DFT results

compound	space group	case	theory	remark	result
monoclinic gallia	-	Be_Ga-F_O complex, charge 0, on the Ga site with 4 O at 1.84 to 1.87 Å and the O site with 3 Ga at 1.84 to 1.94 Å, atom: Be with 3 O at 1.57 to 1.61 Å, part of the defect	DFT (r2SCAN)	-	ground-state Bader charge of Be 1.74 e
IrO₂ (iridium dioxide)	P4₂/mnm, #136	vacancy-mediated beryllium diffusion, on Ir's site, paired with a vacancy of Ir	DFT (r2SCAN)	a structure wasn't relaxed in its final electronic state	Bader charge on Be at the saddle point 1.77 e; m_Be at the TS 0 μB; relaxation volume ΔV_rel at the transition state -4.3 Å^3; shortest Be-O interatomic distance at the saddle point 1.56 angstrom
W	Im-3m	Be on W's site	DFT (r2SCAN)	-	QTAIM atomic charge q(Be) 1.03 e; Be magnetic moment 0 μB; V_rel -4.4 Å^3; shortest beryllium-tungsten distance 2.74 angstrom
CoSi₂ (cobalt disilicide)	Fm3̄m, #225	Beᵢ	DFT (r2SCAN)	-	QTAIM atomic charge q(Be) 1.66 e; Be magnetic moment 0 μB; V_rel 2.7 Å^3; shortest beryllium-silicon distance 2.40 angstrom; shortest beryllium-cobalt distance 2.59 angstrom
zinc-blende indium(III) phosphide	-	Be_In-O_P complex, charge +2, atom: Be with 1 O at 1.50 Å and 2 P at 2.14 Å, part of the defect	DFT (r2SCAN)	-	ground-state Bader charge of Be 1.63 e